With PBEsol on HSE06 geometries, we obtain for the (Vac_O + Y_La) complex in hexagonal lanthanum oxide (charge +1, spin 1/2, on the O site with 6 La at a mean 2.73 Å, about Cs symmetry, nucleus: La with 7 O at 2.35 to 2.74 Å, 7.33 Å from the atom with the most spin) (remark: the isotropic part lacks core polarization) a ¹³⁹La isotropic hyperfine coupling constant of 14.6 MHz and an anisotropic ¹³⁹La hyperfine coupling constant b (A∥ = a + 2b) of 0.20 MHz.